[DFT (r2SCAN)] Ac₂WN₄ (space group C2/m): W–N nearest-neighbor distance = 1.85 Å, Ac–N nearest-neighbor distance = 2.53 Å
[DFT (r2SCAN)] ScGaAl₆ (space group Cmmm): ε2^inter(3 eV) = 17, ε2^inter(5 eV) = 4.4